Calculated properties

[PET-OMAD-S (machine-learned potential)] Ge3Sn3N8 in P-6: compression modulus = 81 GPa
[PET-OMAD-S (machine-learned potential)] zinc-blende HgTe: compression modulus = 37 GPa [experiment: bulk modulus = 43 GPa (zincblende)]
[DFT (PBE)] MgCd2 in Fd-3m: compression modulus = 46 GPa
[MACE-MPA-0 (machine-learned potential)] PtCoSi2 in Pmn21: compression modulus = 192 GPa
[EAM (force field)] Co3Ag in P-6m2: compression modulus = 155 GPa
[DFT-LDA] InAlO3 in R3m: compression modulus = 206 GPa
[SevenNet-l3i5 (machine-learned potential)] PtCo2NiSi8 in R3m: compression modulus = 157 GPa
[PET-OMat-S (machine-learned potential)] MgZnO2 in I-42d: compression modulus = 120 GPa
[DFT (PBEsol)] InW3 in Fm-3m: compression modulus = 252 GPa
[MACE-MPA-0 (machine-learned potential)] cubic SrHfO3: compression modulus = 164 GPa
[SevenNet-0 (machine-learned potential)] SrRu2NbO6 in Fm-3m: compression modulus = 192 GPa
[MACE-MPA-0 (machine-learned potential)] Mg3ZnO4 in R-3m: compression modulus = 154 GPa